DFT results

compound  system  functional  remark  result
clean Si(111)-(2×2) adatom–rest-atom surface  C atom (bonded to H and 2 C, and to Si of the surface; one of 2 alike) of intact adsorbed aniline, areal coverage of 0.65 per square nanometer  r2SCAN ΔSCF on r2SCAN+rVV10 geometries  not checked against measurements; the real surface's full reconstruction is left out  C 1s BE shift vs. C bound to H and 2 C in aniline vapor, averaged over 2 such atoms -0.85 eV; initial-state part of the C 1s shift (relative to C bonded to H and 2 C in gaseous aniline, a mean over 2 such atoms) 1.23 eV; final-state (screening) part of the C 1s shift (relative to C bonded to H and 2 C in gaseous aniline, a mean over 2 such atoms) -2.08 eV
a-Si₃N₄ carrying 4.3 F and 4.3 NH per square nanometre  C atom (bonded to 2 H, O and C) of intact adsorbed EtOH, areal coverage of 0.86 per square nanometer  r2SCAN ΔSCF on r2SCAN+rVV10 geometries  not checked against measurements; one small patch, and a learned potential made the glass; the surface is metastable, as it has a lower form  C 1s core-level shift (CLS) vs. gas-phase EtOH C bonded to 2 H, O and C -0.13 eV; initial-state part of the C 1s shift (relative to C bonded to 2 H, O and C in gaseous EtOH) 1.16 eV; final-state (screening) part of the C 1s shift (relative to C bonded to 2 H, O and C in gaseous EtOH) -1.29 eV
a-SiO₂ (4.1 F/nm²)  C atom (bonded to 2 H, N and C) of intact adsorbed (3-aminopropyl)triethoxysilane, areal coverage of 0.69 per square nanometer  r2SCAN ΔSCF on r2SCAN+rVV10 geometries  not checked against measurements; one small patch, and a learned potential made the glass; the surface is metastable, as it has a lower form  core-level C 1s binding-energy shift (relative to C bonded to 2 H, N and C in gaseous APTES) 0.95 eV; initial-state part of the C 1s shift (relative to C bonded to 2 H, N and C in gaseous APTES) 1.78 eV; final-state (screening) part of the C 1s shift (relative to C bonded to 2 H, N and C in gaseous APTES) -0.83 eV
a-HfO₂ (6.7 F/nm²)  C atom (bonded to 2 H, C and S) of intact adsorbed EtSH, areal coverage of 0.84 per square nanometer  r2SCAN ΔSCF on r2SCAN+rVV10 geometries  not checked against measurements; one small patch, and a learned potential made the glass; the surface is metastable, as it has a lower form  C 1s binding energy shift referenced to C bonded to 2 H, C and S in gaseous ethanethiol -0.06 eV; initial-state part of the C 1s shift (relative to C bonded to 2 H, C and S in gaseous EtSH) 0.97 eV; final-state (screening) part of the C 1s shift (relative to C bonded to 2 H, C and S in gaseous EtSH) -1.03 eV
clean (0001) surface of ruthenium  C atom (bonded to 2 H and 2 C; one of 2 alike) of intact adsorbed butanal, areal coverage of 0.99 per square nanometer  PBEsol ΔSCF on r2SCAN+rVV10 geometries  not checked against measurements  core-level C 1s binding-energy shift (relative to C bonded to 2 H and 2 C in gaseous butanal, a mean over 2 such atoms, after adding the adsorbate-free surface's work function) -1.20 eV
amorphous Al₂O₃ with 7.2 OH groups/nm²  C atom (bonded to 3 H and C; one of 2 alike) of intact adsorbed iPrOH, areal coverage of 0.90 per square nanometer  PBEsol ΔSCF on r2SCAN+rVV10 geometries  not checked against measurements; one small patch, and a learned potential made the glass; the surface is metastable, as it has a lower form  core-level C 1s binding-energy shift relative to C bonded to 3 H and C in gaseous iPrOH, a mean over 2 such atoms -0.04 eV
bare Mo(110)  C atom (bonded to 3 H and N; one of 6 alike) of intact adsorbed HfCp(NMe2)3, coverage 0.89 per nm²  RPBE ΔSCF on r2SCAN+rVV10 geometries  not checked against measurements; partly dissociated, with a bond stretched by over 18%; the hole is probably overscreened in this small cell; a charge-transfer final state, so the main line may lie higher  EB(C 1s) + Φ(adsorbate-free surface) − EB(C 1s, C bonded to 3 H and N in gas-phase HfCp(NMe2)3) -0.13 eV